zinc blende boron phosphide in F-43m, point defect Pt_i / HSE06 / minimum Pt–B interatomic distance in charge state +2 1.93 angstrom / minimum Pt–B interatomic distance in charge state +1 1.99 angstrom / minimum Pt–B interatomic distance in charge state 0 2.01 angstrom